Simulation summary

Task: estimate the DFT-r2SCAN result for HfZrSbAs [P-6m2].
Answer: bulk modulus B0 117 GPa

Q: What does r2SCAN + SOC give for C6H5N3OS [P2_1]?
A: The SOC-induced valence-band spin splitting is 0.00 meV and the CB spin splitting is 0.00 meV.

Task: estimate the DFT-r2SCAN result for La3Ir3Si [C2/m].
Answer: ε′(633 nm) 4.7 and imaginary part of the dielectric function at 633 nm 22

Task: estimate the DFT-r2SCAN result for Mg2ZrCu [P4mm].
Answer: lightness (L*) 77, redness (a*) 2, b* value -4 and chroma in the CIE L*a*b* colour space 4

Q: What does DFT-r2SCAN give for Sr3Ge4 [Immm]?
A: The mean interband ε″ (800–2500 nm) is 16.

Task: estimate the DFT-r2SCAN result for FeIr2Pt [C2/m].
Answer: Fe–Ir nearest-neighbor distance 2.63 Å and Ir–Pt nearest-neighbor distance 2.69 Å

Task: estimate the r2SCAN+U result for Fe4(PO4)3(OH)3 [C2/c].
Answer: largest sphere-integrated spin magnetisation 3.97 μB, splitting between spin-up and spin-down bands averaged over the top 1 eV of filled states 0.023 eV, mean spin splitting ⟨ΔEs⟩ of the empty bands (lowest 1 eV) 0.007 eV and energy difference E_non-AM − EAM between the most stable non-altermagnetic and altermagnetic orders 1.5 meV per magnetic atom

Q: What does DFT-r2SCAN give for VCo10B3 [Fm-3m]?
A: The computed bandgap is 0.00 eV.

Task: estimate the r2SCAN+rVV10 result for Sr2I3Cl [C2/m].
Answer: splitting of the top two valence bands 0.10 eV

Q: What does r2SCAN+U give for Rb2UBr6 [Fm-3m]?
A: The magnitude of the spin contribution to the uranium magnetic moment in the presence of SOC is 1.84 μB and the total spin moment (SOC included) is 1.90 μB per formula unit.

Q: What does DFT-r2SCAN give for Pd7Pt5 [C2/m]?
A: The orbital-resolved DOS at EF for Pd 4d (eV⁻¹ per Pd atom) is 1.25 and the orbital-resolved DOS at EF for Pt 5d (eV⁻¹ per Pt atom) is 1.36.

Q: What does DFT-r2SCAN give for Na3Np2NbN6 [P-1]?
A: The number of 6d electrons per neptunium atom in filled states is 1.8, the neptunium 6d band centre (filled states only, valence band top at zero) is -3.82 eV, the number of 5f electrons per neptunium atom in filled states is 3.8, the neptunium 5f band centre (filled states only, valence band top at zero) is -1.47 eV, the number of 4d electrons per niobium atom in filled states is 2.9 and the niobium 4d band centre (filled states only, valence band top at zero) is -3.85 eV.

Task: estimate the DFT-r2SCAN result for Ca2PdSn8 [P4/mmm].
Answer: orbital-resolved DOS at EF for Ca 3d (eV⁻¹ per Ca atom) 0.25, orbital-resolved DOS at EF for Pd 4d (eV⁻¹ per Pd atom) 0.23, orbital-resolved DOS at EF for Sn 5s (eV⁻¹ per Sn atom) 0.082 and orbital-resolved DOS at EF for Sn 5p (eV⁻¹ per Sn atom) 0.32

Task: estimate the DFT-r2SCAN result for Ba2CuZn2P3 [P6_3/mmc].
Answer: mean Bader basin volume V_Bader of Ba 26.0 Å3, mean Bader basin volume V_Bader of Cu 16.8 Å3, mean Bader basin volume V_Bader of Zn 15.0 Å3 and mean Bader basin volume V_Bader of P 27.2 Å3

Q: What does r2SCAN+rVV10 give for C18H28N4O2S2Si [P-1]?
A: The average electron effective mass is 8.60 m_e.

Q: What does DFT-r2SCAN give for TaFeCoNi [Pmmm]?
A: The elastic constant C11 is 294 GPa, the elastic constant C12 is 161 GPa, the elastic constant C13 is 199 GPa, the elastic constant C22 is 380 GPa, the elastic constant C23 is 166 GPa and the elastic constant C33 is 313 GPa.

Q: What does DFT-r2SCAN give for Ba2Cu(PO4)2 [C2/m]?
A: The elastic constant C11 is 115 GPa, the elastic constant C12 is 50.6 GPa, the elastic constant C13 is 39.4 GPa, the elastic constant C22 is 175 GPa, the elastic constant C23 is 27.9 GPa and the elastic constant C33 is 99.7 GPa.

Q: What does r2SCAN+rVV10 give for C6H4O2N2 [P-1]?
A: The computed lowest direct bandgap is 2.06 eV.

Task: estimate the DFT-r2SCAN result for HfHSeBr [R3m].
Answer: r2SCAN Eg w/o SOC 2.24 eV

Task: estimate the DFT-r2SCAN result for Mg4Pt5Zn [P4/mmm].
Answer: D(EF) 0.20 per eV per atom

Task: estimate the r2SCAN+rVV10 result for LiBaNpTe3 [Cmcm].
Answer: average electron effective mass 0.47 m_e

Q: What does DFT-r2SCAN give for L12 TiIr3?
A: The number of 3d electrons per titanium atom in filled states is 2.9, the titanium 3d band centre (filled states only, Fermi level at zero) is -2.59 eV, the number of 5d electrons per iridium atom in filled states is 7.9 and the iridium 5d band centre (filled states only, Fermi level at zero) is -3.31 eV.

Q: What does DFT-r2SCAN give for Bi4V2O11 [Cm]?
A: The elastic constant C46 is -10.0 GPa.

Q: What does DFT-r2SCAN give for Sr3V5S11 [C2/c]?
A: The depth of the other spin channel's band edge below the valence band maximum is 0.31 eV and the conduction band edge splitting ΔEc between spin channels is 0.09 eV.

Q: What does DFT-r2SCAN give for AgGa5Al6 [C2/m]?
A: The small-sphere absorption in water over the 400–700 nm range is 2.8 μm²/μm³ and the small-sphere absorption in water over the 700–1350 nm range is 0.76 μm²/μm³.

Task: estimate the r2SCAN+rVV10 result for LaCeSe3 [Pnma].
Answer: number of 5d electrons per lanthanum atom in filled states 1.8, number of 4f electrons per lanthanum atom in filled states 0.2, lanthanum 4f band centre (filled states only, valence band top at zero) -2.38 eV, number of 5d electrons per cerium atom in filled states 1.8, number of 4f electrons per cerium atom in filled states 1.2 and cerium 4f band centre (filled states only, valence band top at zero) -0.24 eV

Task: estimate the DFT-r2SCAN result for La5TaN6 [C2/m].
Answer: width of the hyperbolic frequency range 0.00 eV and mean interband ε″ (800–2500 nm) 6.9

Q: What does DFT-r2SCAN give for Sc5PTe4 [R-3m]?
A: The number of 3d electrons per scandium atom in filled states is 1.9, the scandium 3d band centre (filled states only, Fermi level at zero) is -2.86 eV, the number of 3p electrons per phosphorus atom in filled states is 4.1, the phosphorus 3p band centre (filled states only, Fermi level at zero) is -3.53 eV, the number of 5s electrons per tellurium atom in filled states is 1.7 and the tellurium 5s band centre (filled states only, Fermi level at zero) is -12.81 eV.

Q: What does DFT-r2SCAN give for ZrTiFe [Imma]?
A: The average Zr Bader charge is 0.97 e, the average Ti Bader charge is 0.52 e and the average Fe Bader charge is -1.49 e.

Task: estimate the DFT-r2SCAN result for Mg4ZnTa3N8 [R-3m].
Answer: maximum ρλ over the transport axes 33.6 ×10⁻¹⁶ Ω m²

Task: estimate the r2SCAN+rVV10 shifted to the HSE06 gap result for AlGeBr5 [Cc].
Answer: RI (long-wavelength limit) 1.96, electronic dielectric constant 3.86, refractive index at 589 nm 2.05, double refraction at long wavelengths 0.065, birefringence Δn at 589 nm 0.096 and Abbe's number 16

Q: What does DFT-r2SCAN give for NaAg4F7 [P1]?
A: The spacing between the uppermost valence band and the next one of like spin is 0.03 eV.